{"compound": "PbAs2O6", "space_group": "P-31m", "system": "mobile electrons", "method": "HSE06+SOC", "Seebeck coefficient at 900 K (doping 1e+18 per cm³) [μV/K]": -512, "Seebeck coefficient at 900 K (doping 1e+19 per cm³) [μV/K]": -316, "Seebeck coefficient at 900 K (doping 1e+20 per cm³) [μV/K]": -140}
{"compound": "CuScTe2", "space_group": "C2/m", "system": "mobile electrons", "method": "HSE06+SOC", "Seebeck coefficient at 900 K (doping 1e+18 per cm³) [μV/K]": 67, "Seebeck coefficient at 900 K (doping 1e+19 per cm³) [μV/K]": -250, "Seebeck coefficient at 900 K (doping 1e+20 per cm³) [μV/K]": -325, "Seebeck coefficient at 900 K (doping 1e+21 per cm³) [μV/K]": -151}
{"compound": "M'-type terbium tantalate", "system": "mobile electrons", "method": "r²SCAN+SOC", "Seebeck coefficient at 900 K (doping 1e+18 per cm³) [μV/K]": -770, "Seebeck coefficient at 900 K (doping 1e+19 per cm³) [μV/K]": -571, "Seebeck coefficient at 900 K (doping 1e+20 per cm³) [μV/K]": -374, "Seebeck coefficient at 900 K (doping 1e+21 per cm³) [μV/K]": -184}
{"compound": "Bi2MgSnO6", "space_group": "R3", "system": "holes", "method": "HSE06+SOC", "Seebeck coefficient at 900 K (doping 1e+18 per cm³) [μV/K]": 836, "Seebeck coefficient at 900 K (doping 1e+19 per cm³) [μV/K]": 638, "Seebeck coefficient at 900 K (doping 1e+20 per cm³) [μV/K]": 439, "Seebeck coefficient at 900 K (doping 1e+21 per cm³) [μV/K]": 242}